Computed values

| compound | symmetry | case | theory | remark | result |
|---|---|---|---|---|---|
| Mo(cyclo-CCHCHCHCHCH)(CO)3* → Mo(CO)3* + cyclo-CCHCHCHCHCH* on Mo(110) | - | - | harmonic transition-state theory on r²SCAN+rVV10//rev-vdW-DF2 | the same calculation in rev-vdW-DF2 missed its lab check on barriers | lg(k_fwd/s⁻¹) at 200 °C 7.3; lg(k_fwd/s⁻¹) at 300 °C 8.1; lg(k_fwd/s⁻¹) at 400 °C 8.7; 300 °C reverse rate constant per site at unit coverages, log10(k/s⁻¹) 3.7 |
| low-density a-InGaZnO4 model with ρ = 5.24 g·cm⁻³ | - | Ga atom (bonded to 4 O; 3.69 Å from the defect) at an O vacancy (charge +2; the missing O was bonded to 2 Ga and 2 Zn; nearest metals Zn at 1.8 Å, Zn at 2.5 Å, Ga at 2.5 Å, Ga at 2.6 Å and Zn at 3.5 Å) | HSE06 on r²SCAN geometries | such values missed their lab check; a learned potential made the glass; includes a lasting rearrangement of the glass; the sign means little, as η is near 1 | ⁷¹Ga quadrupole coupling C_Q (eQV_zz/h) 15.4 MHz |
| cubic diamond (C) | - | vacancy on the C sublattice, charge +2, no free-carrier scattering, 1e20 defects/cm³, 300 K, relaxation-time approximation | r²SCAN + T-matrix and Boltzmann transport | this method missed its lab check on dopants that give free carriers; a lower structure may have been missed; this charge state may not be the stable one | frequency below which phonons carry 50% of the heat 5.4 THz; phonon mean free path at 50% cumulative thermal conductivity 1400 nm |
| Hf-substituted AlN in the rocksalt structure (cation-site occupancy: 12.5% Hf, 4.17% compensating vacancies) | - | stress-free, one quasi-random Al40Hf6N48 cell | PBEsol | the same calculation in HSE06 missed its lab check | calculated E_gap (counting any defect levels) 2.18 eV |
| wurtzite GaN with Li on 8.33% of the cation sites and Hf on 16.7% of the cation sites | - | stress-free, one quasi-random Ga36Hf8Li4N48 cell | r²SCAN+rVV10 | this method missed its lab check | ε_∞,⊥ 5.66; electronic contribution-only relative permittivity ε_∞,33, 3 ∥ c 5.84 |
| electron-induced loss of a singly charged bromine cation from gas-phase RhBr4 leaving neutral RhBr3 and 2 free electrons | - | - | r²SCAN-D4//ωB97X-D3(BJ) | not checked against measurements; a ground state's spin is unsure | 0 K thermochemical limit for the reaction 13.94 eV |
| an isolated pair of neutral C and Zr atoms | - | lowest electronic state found, the interaction energy over the bare nuclei's repulsion | scalar-relativistic r²SCAN | not checked against measurements; r2SCAN's free Zr atom has a configuration that isn't the lowest in CCSD(T) | screening function φ(1.3 Å) 0.000916; screening function φ(1.4 Å) -0.000453; screening function φ(1.5 Å) -0.00136 |
| gaseous RhFCl2⁻ | - | quartet, anion of: dichlorofluororhodium | ωB97X-D3(BJ) | a ground state's spin is unsure | harmonic wavenumber of normal mode 1 of 6 in order of increasing frequency 61 cm-1; harmonic wavenumber of normal mode 2 of 6 in order of increasing frequency 86 cm-1; harmonic wavenumber of normal mode 3 of 6 in order of increasing frequency 89 cm-1; harmonic wavenumber of normal mode 4 of 6 in order of increasing frequency 290 cm-1; harmonic wavenumber of normal mode 5 of 6 in order of increasing frequency 308 cm-1; harmonic wavenumber of normal mode 6 of 6 in order of increasing frequency 434 cm-1 |
| amorphous In-Ga-Zn oxide (In:Ga:Zn = 2:1:2) | - | O atom (bonded to 3 In and 1 Zn; 3.08 Å from the defect) at an O vacancy (charge +2; the missing O was bonded to 2 In and 1 Zn; nearest metals In at 2.3 Å, In at 2.4 Å, Zn at 2.8 Å, In at 2.8 Å and In at 3.1 Å) | r2SCAN | such values missed their lab check; a learned potential made the glass; the sign means little, as η is near 1 | oxygen-17 quadrupolar coupling C_Q -1.99 MHz; asymmetry parameter of the nuclear quadrupole interaction 0.99 |
| amorphous In-Ga-Zn oxide (In:Ga:Zn = 1:4:1) | - | O atom (neighbours Ga at 1.87 Å (which has 4 O), Zn at 2.18 Å (4 O), Ga at 2.23 Å (4 O), In at 2.25 Å (6 O); 2.93 Å from the defect) at an O vacancy (charge +1; the missing O was bonded to 1 Ga and 2 Zn; nearest metals Zn at 1.6 Å, Ga at 2.0 Å, Zn at 2.2 Å, Ga at 3.2 Å and In at 3.6 Å) | r2SCAN | a learned potential made the glass; this form is never the stable one in HSE06 | s contribution to the local spin moment in the PAW sphere 0.004 electrons; p-electron spin moment of the atom within its PAW sphere 0.057 electrons |
| a shorted capacitor of polar (Pca21) ZrO2 (001) between Zr-ended ZrN(111) electrodes | - | 8 cation planes thick, rock-salt ZrN strained to fit the film, abrupt single-domain model, polarization counted from cubic fluorite | LDA on r²SCAN+rVV10 geometries | not checked against measurements; the electrode is strained by up to 6.2%; a band edge is near the Fermi level in r2SCAN+rVV10, so carriers may spill into the film | E_z in the film (+z along the out-of-plane polarization) -1.4 MV/cm |
| a free-standing (101) film of 6 cation layers cut from tetragonal (P42/nmc) ZrO2 | - | indexed on a 3.6 × 3.6 × 5.2 Å cell, bare, doped with 2 Gd for Zr and 1 O vacancy per 45 Å² cell, dopants in the outermost cation layer | LDA on r²SCAN+rVV10 geometries | the same calculation in r2SCAN+rVV10 missed its lab check; the doped film is only metastable with the dopants in the middle | energy of segregation from the middle of the film (negative if exothermic) -0.505 eV per Gd |
| amorphous oxide of Ga and Zn in the atomic ratio 1:5 | - | Zn atom (bonded to 4 O at 1.93 to 2.11 Å) (the lower in coupling of 2 such), defect-free, quenched sample 1 | HSE06 on r²SCAN geometries | such values missed their lab check; a learned potential made the glass | ⁶⁷Zn NMR quadrupolar coupling parameter C_Q -22.3 MHz |
| conversion of adsorbed CCHCHCHCCHC and adsorbed oxygen into adsorbed CCHCCHCHCC and adsorbed OH on Ru(10-11) | - | - | optB88-vdW//rev-vdW-DF2 | the same calculation in rev-vdW-DF2 missed its lab check | activation barrier with respect to the separately adsorbed reactants 1.77 eV |
| perovskite BaTiO3 with 1 Sc for Ti and 1 Ta for Ti in 8 formula units | - | lowest arrangement found, stress-free, space group Cm, pseudocubic axes a ≤ b ≤ c | r²SCAN+rVV10 | not checked against measurements; includes local shifts around the defects | average polar displacement of Ti along a 0.072 Å; mean polar off-centring of titanium along the b axis 0.072 Å; average Ti polar off-centering along c 0.147 Å |
| vanadium on W's site in free-standing monolayer 2H-WSe2 | - | - | HSE06 | such sites, shapes and spins missed their lab check | total spin magnetisation (q = +1) 2 μB; d_min(V–Se) in charge state +1 2.48 Å; Bader (QTAIM) charge of the V atom, q = +1 1.30 e; total spin magnetisation (q = 0) 1 μB; d_min(V–Se) in charge state 0 2.45 Å; Bader (QTAIM) charge of the V atom, q = 0 1.30 e |
| CNH2/C49-TiSi2(021) (Si-terminated, a < c < b) | - | - | rev-vdW-DF2 | this method missed its lab check | formation energy relative to CH4(g), NH3(g) and H2(g) 1.44 eV |
| perovskite-type SrTiO3 in which lanthanum replaces 6 of the strontium atoms and aluminum replaces 6 of the titanium atoms in 8 formula units | - | one quasi-random cell, stress-free, space group Ama2, pseudocubic axes a ≤ b ≤ c | r²SCAN+rVV10 | not checked against measurements | unit-cell edge length a 3.808 Å; lattice parameter b 3.814 Å; c-axis lattice constant 3.814 Å; volume per formula unit 55.38 Å³; average bond angle at anions shared by neighboring octahedra 170.1 deg; maximum deviation from 90° of the angles between lattice vectors 0.3 deg |
| F on O's site in amorphous In-Ga oxide (In:Ga = 2:1) | - | at an O site originally bonded to Ga at 1.85 Å, In at 2.17 Å, In at 2.18 Å, Ga at 2.23 Å | HSE06 | a learned potential made the glass; not checked against measurements; one site in one model | (+1/-1) thermodynamic transition level below the conduction band edge -0.88 eV |
| the gas-phase reaction VOI3 → VOI2 + I | - | - | PBE0-D3(BJ) | - | V-I bond length to the leaving ligand in the reactant 2.491 Å; overall Wiberg-Mayer bond order between the leaving ligand and the rest of the complex 1.06; relaxed bond force constant k_relaxed for the bond that dissociates 183 N/m; QTAIM charge of the leaving ligand in the reactant -0.35 e; electronic dissociation energy with fragments kept at their geometries in the reactant 233 kJ/mol |
| amorphous mixed oxide of indium, gallium and zinc in the atomic proportions 2:1:1 | - | In atom (bonded to 5 O at 2.07 to 2.29 Å), defect-free, quenched sample 5 | r2SCAN | such values missed their lab check, which had only other elements; a learned potential made the glass | C_Q(¹¹⁵In) -215 MHz; asymmetry parameter of the nuclear quadrupole interaction 0.22 |
| Co1 Si2 | Fm-3m, No. 225 | (311) face, outer planes as cut: Si/Si/Co/Si at depths of 0.0/0.8/1.2/1.6 Å | RPBE//rev-vdW-DF2 | not checked against measurements | surface energy γ (at mid-range chemical potentials) 1.57 J m-2 |
| amorphous Si4O5N2 | - | one NH3 molecule, at one cell's lowest site, centred 2.41 Å from the nearest atom of the undisturbed glass, closest contact H to O 1.53 Å | rev-vdW-DF2 on r²SCAN+rVV10 geometries | not checked against measurements; a learned potential made the glass; bonds of the glass change | solution energy (relative to the free gas, negative if bound) -1.11 eV |
| hexagonal La2O3 | - | fluorine-vacancy pair (FO–VLa), in its lowest form at each charge | r2SCAN | not checked against measurements | relaxation volume of the defect with charge -4, electron chemical potential at the VBM 11.2 Å³; defect relaxation volume in charge state -4 at E_F = E_CBM 10.0 Å³; dE_f/dε_∥ ((001) biaxial strain, tension positive, charge state -4, E_F = E_VBM) -290 meV/%; dE_f/dε for uniaxial stress ∥ [100] (ε > 0 in tension, q = -4, E_F = E_VBM, min. over orientations) -62 meV/%; max ∂E_form/∂ε for [100] uniaxial stress, tension positive, maximum taken over orientations, charge state q = -4, ε_F = VBM -53 meV/% |
| ZrO2 (polar orthorhombic Pca2₁) doped with Mg on 3.12% of the cation sublattice and charge-balanced by vacancies on 1.56% of O sites | - | (001) film at -1% biaxial strain, one quasi-random Zr31MgO63 cell | r²SCAN+rVV10 | - | density ρ 5.992 g/cm^3; effective polar phonon wavenumber 312 cm-1 |
| loss of hydrogen from SiH2OCH(CH2N(CH3)2)(CH3)* to form SiHOCH(CH2N(CH3)2)(CH3)* and H* on the Si-terminated (111) facet of NiSi2 | - | - | harmonic transition-state theory on RPBE//rev-vdW-DF2 | - | lg(k_fwd/s⁻¹) at 200 °C 4.7; lg(k_fwd/s⁻¹) at 300 °C 6.2; lg(k_fwd/s⁻¹) at 400 °C 7.3; 300 °C reverse rate constant per site at unit coverages, log10(k/s⁻¹) 8.0 |
| OH-terminated amorphous SiO2 (4.1 OH nm⁻²) | - | N atom (in C8H25N4Sn; bonded to 2 C and Sn; one of 2 alike) of reacted Sn(NMe2)4 (turned into C8H25N4Sn (with H from the slab, on O)), coverage 0.69 per nm² | r²SCAN ΔSCF on r²SCAN+rVV10 geometries | not checked against measurements; one small patch, and a learned potential made the glass; the surface is metastable, as it has a lower form; other products may be lower | N 1s core-level shift relative to N bonded to 2 C and Sn in gas-phase Sn(NMe2)4 -0.16 eV; N 1s BE shift (initial-state only, vs. N bound to 2 C and Sn in TDMASn gas) 0.43 eV; final-state (screening) part of the N 1s shift (relative to N bonded to 2 C and Sn in gaseous Sn(NMe2)4) -0.59 eV |
| gaseous SnF4(thf)⁺ | - | doublet, in loosely held pieces, cation of: tetrafluoro(tetrahydrofuran)tin | ωB97X-D3(BJ) | - | ZPVE 3.363 eV |
| polar orthorhombic (Pca21) Hf0.5Zr0.5O2 with Ti on 18.8% of the cation sites | - | stress-free, one quasi-random Hf13Zr13Ti6O64 cell, single domain, axis 1 the long one and 3 along the polarization as counted from fluorite | LDA | not checked against measurements; uncertain, as one strain is very soft | piezoelectric tensor component d33 -2.9 pm/V; piezoelectric tensor component d31 -5.3 pm/V; piezoelectric tensor component d32 -2.7 pm/V; piezoelectric tensor component d15 -7.2 pm/V; piezoelectric tensor component d24 10.5 pm/V |
| aqueous-phase reaction of HF2⁻ and NH4⁺ with the silicon cluster model Si(SiH3)F2-SiH3 that breaks the Si–Si bond | - | 3 further explicit waters, etchant at 1 mol/L, its parts already together, associative path | LC-ωPBE-D3(BJ)/SMD//B3LYP-D4 | this method missed its lab check; rough, as its top isn't a saddle; B3LYP-D4 and ωB97M-V disagree, so the saddle may be misplaced | activation free energy at 25 °C (largest rise from the reactants or any earlier minimum) 85.4 kJ/mol; lg(k/s⁻¹) per bond from Eyring theory at 25 °C and c(preassociated etchant) = 1 mol/L -2.2 |
| H3PO4-mediated Si–O bond scission in the SiO2 model cluster Si(OSiH3)3-OH in water | - | 3 further explicit waters, etchant at 1 mol/L, an alternative to the lowest path found, associative path | LC-ωPBE-D3(BJ)/SMD//B3LYP-D4 | this method missed its lab check | activation free energy at 25 °C (largest rise from the reactants or any earlier minimum) 72.1 kJ/mol |
| gaseous GeF4(thf) | - | name: tetrafluoro(tetrahydrofuran)germanium | ωB97M-V without VV10//ωB97X-D3(BJ) | not checked against measurements | static electronic polarizability (α_xx + α_yy + α_zz)/3 11.6 Å³ |